Calculated properties

Al1 Cl5 Li2 [P21, No. 4] was studied in r2SCAN+rVV10, where its max. k_t² equals 7.8 %, its maximum longitudinal piezoelectric strain coefficient equals 14.7 pC/N, its largest e33 over all crystal orientations equals 0.27 C/m2, its maximum effective transverse piezoelectric coefficient e31,f equals 0.18 C/m2, its g33,max equals 344.0 mV m/N and its highest thin-film figure of merit for energy harvesting (e31,f²/ε) equals 0.9 GPa.